First-principles data

rev-vdW-DF2//r2SCAN+rVV10 predicts that MoO2Cl2 adsorbed on a full inhibitor layer of trimethylamine (bound by NMe3 → C3H8N* + ½ H2; 3.3 per nm²), less one molecule per cell, on clean (110) surface of molybdenum (1.54 nm² of surface per supercell) (remark: not checked against measurements; a better pose may have been missed; its electronic state is in doubt) has an adsorption energy of the intact molecule, negative when bound of -4.08 eV. HSE06-D3(BJ)//r2SCAN+rVV10 predicts that tetrakis(dimethylamido)hafnium adsorbed on a full inhibitor layer of butanethiol (bound by BuSH → C4H9S* + H*; 0.7 per nm²) on dried amorphous SiO2, with strained, exposed Si and 1.4 free OH per nm² (1.45 nm² cell) (remark: not checked against measurements; one patch of a glass that a learned potential made; the slab has a lower form) has an adsorption energy of the intact molecule, negative when bound of -2.16 eV. ωB97M-V//r2SCAN+rVV10 gives HfCl4 adsorbed on a full inhibitor layer of acetic acid (bound by AcOH + OH* → C2H3O2* + H2O; 5.4 per nm²) on amorphous Al₂O₃ with 7.2 OH/nm² (1.11 nm² of surface per supercell) (remark: not checked against measurements; includes a rearrangement of the surface; one patch of a glass that a learned potential made; the reference layer relaxed to a lower form; the slab has a lower form) an adsorption energy of the intact molecule, negative when bound of -2.04 eV. r2SCAN+rVV10 predicts that tetrakis(dimethylamido)hafnium adsorbed on a full inhibitor layer of butanal (bound by butanal + H* → C4H9O*; 3.0 per nm²) on hydroxylated m-ZrO₂(1̄11) with 4.5 bridging OH/nm² (1.33 nm² of surface per supercell) (remark: not checked against measurements) has an adsorption energy of the intact molecule, negative when bound of -0.80 eV. HSE06-D3(BJ)//r2SCAN+rVV10 gives H2 adsorbed on wurtzite CoO(0001) with 5.7 bridging OH per nm² (a model of cobalt's native oxide), carrying the product of MoCl5 → MoCl4* + Cl* (1.40 nm² of surface per supercell) (remark: not checked against measurements; the precursor's own reaction is doubtful) an adsorption energy of the intact molecule, negative when bound of 0.12 eV. HSE06-D3(BJ)//r2SCAN+rVV10 predicts that tetrakis(dimethylamido)hafnium adsorbed on a full inhibitor layer of ethanol (bound by EtOH + OH* → C2H5O* + H2O; 5.6 per nm²), less one molecule per cell, on Cu₂O(100) with bridging OH at an areal density of 5.6/nm², standing in for copper's native oxide (1.43 nm² of surface per supercell) (remark: not checked against measurements) has an adsorption energy of the intact molecule, negative when bound of -0.73 eV. rev-vdW-DF2//r2SCAN+rVV10 gives tetrakis(tert-butoxo)hafnium adsorbed on a full inhibitor layer of trimethoxy(propyl)silane (bound by Si(nPr)(OMe)3 + H* → SiC5H13O2* + CH4O; 2.5 per nm²) on amorphous HfO₂ with 6.7 OH/nm² (1.19 nm² of surface per supercell) (remark: not checked against measurements; crowded by its periodic images; one patch of a glass that a learned potential made) an adsorption energy of the intact molecule, negative when bound of -0.81 eV. ωB97M-V//r2SCAN+rVV10 gives AsH3 adsorbed on NH₂/NH-terminated amorphous Si₃N₄ (4.3 NH₂/nm², 4.3 NH/nm²) (1.16 nm² of surface per supercell) (remark: not checked against measurements; one patch of a glass that a learned potential made; the slab has a lower form) an adsorption energy of the intact molecule, negative when bound of -0.42 eV. optB88-vdW//r2SCAN+rVV10 predicts that MoCl5 adsorbed on a full inhibitor layer of pyridine (bound by pyridine → C5H4N* + ½ H2; 4.7 per nm²) on bare W(110) (1.48 nm² cell) (remark: not checked against measurements; the adsorbed precursor is ionized, so this holds only at about one per cell) has an adsorption energy of the intact molecule, negative when bound of -2.05 eV. r2SCAN+rVV10 gives MoCl5 adsorbed on a full inhibitor layer of butanethiol (bound by BuSH → C4H9S* + ½ H2; 6.1 per nm²), less one molecule per cell, on clean (111) surface of copper (1.48 nm² of surface per supercell) (remark: not checked against measurements; it binds more strongly between the inhibitors; the adsorbed precursor is ionized, so this holds only at about one per cell) an adsorption energy of the intact molecule, negative when bound of -1.76 eV. HSE06-D3(BJ)//r2SCAN+rVV10 predicts that H2O adsorbed on a full inhibitor layer of bis(dimethylamino)dimethylsilane (bound by SiMe2(NMe2)2 + H* → SiC4H12N* + C2H7N; 2.0 per nm²) on amorphous TiO2 with 4.1 OH per nm² (1.46 nm² cell) (remark: r2SCAN+rVV10 missed its lab check on layers' densities and losses; one patch of a glass that a learned potential made) has an adsorption energy of the intact molecule, negative when bound of -0.66 eV. optB88-vdW//r2SCAN+rVV10 predicts that HfCl4 adsorbed on a full inhibitor layer of acetylacetone (enol) (bound by Hacac → C5H7O2* + ½ H2; 2.7 per nm²), less one molecule per cell, on bare Co(0001) (1.47 nm² cell) (remark: not checked against measurements) has an adsorption energy of the intact molecule, negative when bound of -2.03 eV.